Calculated properties

Ga2S5 in I4/m
functional: GGA-PBEsol
remark: doubtful
harmonic mean of the directional hole effective masses: 0.754 m0

Pt2Au2Cu3 in P-1
functional: HSE06
electronic DOS in a window of about ±0.4 eV centered on the Fermi energy: 0.280 states/eV per atom

Sc4HfN4 in R-3m
functional: MACE-MPA-0 (machine-learned potential)
incompressibility: 168 GPa

Ba2IrPtGe in P4/nmm, point defect V_Pt (q = 0), relative to the pure elements, supercell of 30 atoms
functional: r²SCAN
formation energy: 1.26 eV

In6Ga2As7Sb in Cm, neutral Sb-on-In antisite (site 3 of 6), 48-atom cell
functional: LDA
calculated energy gap between occupied and unoccupied states: 0.000 eV

Mg2Sc3Pd4, (0001) slab, thickness t ≈ 9 Å (ordered-cell indices), Hf substitution at the outermost Sc sites
functional: SOGGA
work function: 2.99 eV

TaNiGe in Pnma, (100)-oriented surface, thickness t = 12.4 Å
functional: N12
work function: 4.55 eV

Co4Pt in I4/m, (110)-oriented surface, thickness t = 8.0 Å
functional: HSE06
net magnetic moment μ: 1.74 μ_B/atom

MnFe2Co3Ni4 in Pmm2
functional: r²SCAN
electronic DOS in a window of about ±0.4 eV centered on the Fermi energy: 0.761 states/eV per atom
spin polarization near EF: -61.90 %
maximum site-projected spin moment: 3.491 Bohr magnetons

In3Ga2PSb4 in Imm2, (100)-oriented surface, thickness t = 6.6 Å
functional: r²SCAN
surface energy per unit area: 0.50 J/m²

KLiBr2 in Cmcm, neutral Li vacancy, 32-atom cell
functional: rev-vdW-DF2
remark: doubtful
total spin magnetic moment of the cell: 0.499 Bohr magnetons
maximum site-projected spin moment: 0.099 Bohr magnetons

Mn10FeNiCo8 in I4/mmm
functional: r²SCAN
remark: doubtful
net magnetic moment μ: 2.02 μ_B/atom